First-principles data

## β-Al₀.₇₅Ga₁.₂₅O₃/β-Al₁.₅In₀.₂₅Ga₀.₂₅O₃ heterojunction, pseudomorphic on β-Ga₂O₃(010)
a dielectric-dependent hybrid + spin-orbit coupling results
electron barrier from the first layer into the second: 0.198 eV
calculated first layer's gap: 5.781 eV
calculated second layer's gap: 6.176 eV

## CuAl(001)/HoS(100)
r2SCAN+rVV10 results
work of separation: 1.75 J/m²
shortest distance across: 2.43 Å
contact potential: 2.17 eV

## Fm-3m LaP(100) on Pnma SrZrO3(010)
r2SCAN+rVV10 with HSE06 band edges results
valence offset (film less substrate): 4.17 eV
conduction offset (film less substrate): -1.06 eV

## LiCoO₂(10-14)/CaTiO₃(010) interface
r2SCAN+rVV10 with HSE06 band edges results
valence offset (film less substrate): 0.90 eV
conduction offset (film less substrate): 1.23 eV

## Al(001)/Si(001) contact with Pt substituted for Al at the interface, sheet concentration of 1.69×10¹⁴ atoms/cm²
HSE06 results
remark: an idealized interface; the same calculation in r2SCAN failed its lab check
shift of the electron barrier (doped less clean): -0.02 eV

## TiGe₂(010)/Si₂CN₄(100)
r2SCAN+rVV10 results
remark: this method failed a lab check: work of separation
work of separation: 1.03 J/m²

## AlAs(110)/Rb₂PtS₂(011)
r2SCAN+rVV10 results
work of separation: 0.28 J/m²
shortest distance across: 3.37 Å
interface dipole: 1.43 eV

## RbCaF₃(100)/Li₂CN₂(213) interface
r2SCAN+rVV10 with HSE06 band edges results
valence offset (film less substrate): -4.21 eV
conduction offset (film less substrate): -0.41 eV

## Ge₂Sb₂Te₅(0001)/tetragonal GeO₂(100)
r2SCAN+rVV10 results
work of separation: 0.25 J/m²
shortest distance across: 3.25 Å
interface dipole: -0.85 eV

## hexagonal MoTe₂(0001)/La₄O₄Se₃(110)
r2SCAN+rVV10 results
work of separation: 0.46 J/m²
shortest distance across: 3.10 Å
interface dipole: 0.42 eV

## Mo₂N(101)/TiSi₂(010) [Cmcm]
r2SCAN+rVV10 results
work of separation: 4.60 J/m²
shortest distance across: 2.33 Å
contact potential: -1.52 eV

## SrMg₂Sb₂(0001)/ZnSiAs₂(110) interface
r2SCAN+rVV10 with HSE06 band edges results
valence offset (film less substrate): 0.30 eV
conduction offset (film less substrate): -0.10 eV

## Ge₀.₇Er₀.₃O₁.₈₅/GaN interface
r2SCAN with hybrid band edges results
remark: a learned potential made the glass; 4f levels left out
hole barrier: 1.617 eV

## a-SiO₂/largely crystalline HfO₂ with a layer of (Ti,In)O_x, Ti:In = 75:25
r2SCAN with HSE06's opening results
remark: a learned potential made the glass
calculated slab gap: 4.283 eV

## ZnSiN₂(100)/MgV₂O₆(001) interface
r2SCAN+rVV10 with HSE06 band edges results
valence offset (film less substrate): 1.17 eV
conduction offset (film less substrate): 2.07 eV

## Na(110) on WC-ended W2C(110) (ζ-Fe2N structure)
r2SCAN+rVV10 results
work of separation: 1.58 J/m²
work of adhesion (at most twice the metal's surface energy): 0.53 J/m²
contact angle: 0 degrees
spacing: 1.69 Å

## Immm Li2PdO2(011) on 4H SiC(10-10)
r2SCAN+rVV10 results
work of separation: 1.88 J/m²
shortest distance across: 1.72 Å
interface dipole: -2.55 eV

## Ba₂SnO₄(001)/InAs(110)
r2SCAN+rVV10 results
work of separation: 0.51 J/m²
shortest distance across: 2.17 Å
interface dipole: -2.40 eV

## InP(100) with a Ta₂AlC overlayer
r2SCAN with HSE06 band edges results
remark: this method failed its lab check
electron barrier: 0.22 eV
hole barrier: 1.11 eV

## ZrW₂(111)/HfW₂(111)
r2SCAN+rVV10 results
work of separation: 7.38 J/m²
shortest distance across: 2.67 Å
contact potential: 1.37 eV

## tetragonal BaTiO₃(110)/BAs(110)
r2SCAN+rVV10 results
work of separation: 1.51 J/m²
shortest distance across: 1.42 Å
interface dipole: -1.86 eV

## ScCo on diamond(111)
r2SCAN with HSE06 band edges results
remark: this method failed its lab check
electron barrier: 3.93 eV
hole barrier: 1.37 eV

## PtCoO₂(0001)/Ba₃GeO(010)
r2SCAN+rVV10 results
remark: this method failed a lab check: work of separation
work of separation: 2.55 J/m²

## Co(0001) coating on Sc₂O₃(110)
r2SCAN+rVV10 results
remark: this method failed a lab check: a work of adhesion's change between two substrates
work of separation: 1.30 J/m²
work of adhesion (at most twice the metal's surface energy): 1.30 J/m²
contact angle: 119 degrees

## largely disordered La3Cu on amorphous Al2O3 with 4.5 O/nm² between them
r2SCAN with HSE06 band edges results
remark: a learned potential made the glass; doubtful
hole barrier: 5.284 eV

## BAs(001) with a La₅Si₃ overlayer
r2SCAN with HSE06 band edges results
remark: this method failed its lab check
electron barrier: 1.13 eV
hole barrier: 0.63 eV

## InSb(110)/KAuO₂(011) interface
r2SCAN+rVV10 with HSE06 band edges results
valence offset (film less substrate): 2.45 eV
conduction offset (film less substrate): -0.36 eV

## ZrO₂ with a largely disordered Mo₃Ba metal gate, with 2 interfacial O atoms per nm²
r2SCAN results
remark: a learned potential made the glass
work function of the parted electrode: 2.695 eV
unrelaxed work of separation: 2.947 J/m²

## InP(110)/IrF₃(10-14) interface
r2SCAN+rVV10 with HSE06 band edges results
valence offset (film less substrate): 0.46 eV
conduction offset (film less substrate): -1.39 eV

## Cmcm TiSi2(021) on F-43m ZnS(110)
r2SCAN+rVV10 results
remark: this method failed a lab check: work of separation
work of separation: 0.83 J/m²

## IrO₂(110)/SnO₂(100)
r2SCAN+rVV10 results
shortest distance across: 2.06 Å
interface dipole: -0.74 eV

## MgGeAs₂(001)/SrTiN₂(001)
r2SCAN+rVV10 results
work of separation: 1.13 J/m²
shortest distance across: 1.91 Å
interface dipole: 2.42 eV